First-principles data

| crystal | system | theory | remark | result |
|---|---|---|---|---|
| α-cristobalite SiO2(101) with 4.9 single silanols per nm² | etch step (*O)3Si(OH) + SF4(g) → (*O)3SiF + SF3(OH)(g) (SF4 replacing OH), 1.63 nm² cell | HSE06-D3(BJ)//r2SCAN+rVV10 | not checked against measurements | adsorption energy of the reactant in the initial state, negative when bound -0.44 eV; ΔEr from isolated reactants to desorbed products -0.53 eV; minimum ΔE_rxn over the sites sampled (separated reactants → separated products) -0.62 eV; final-state energy before desorption, relative to the separated reactants -0.51 eV; energy of the desorbed gaseous product relative to its adsorbed state -0.02 eV |
| hydrogen-passivated silicon (001) 2×1 surface having SB steps without rebonded edge atoms | reaction SiHCl3(g) + H* → SiHCl2* + HCl(g) (exchange with a surface group; the two bonds swap partners) at a surface Si atom at a step's edge, slab model with a 4.73 nm² lateral cell | r2SCAN+rVV10 | not checked against measurements | ΔE_ads before reaction (negative if bound) -0.31 eV; reaction energy after desorption of the gaseous product, relative to the separated reactants 0.87 eV; product-complex energy relative to the separated reactants (products adsorbed, not yet desorbed) 0.66 eV; energy needed to release the adsorbed product into the gas phase 0.21 eV |